DFT results

In2Ni6Gd3 (space group Im-3m) by DFT-r2SCAN => shear modulus 46 GPa, tensile modulus 118 GPa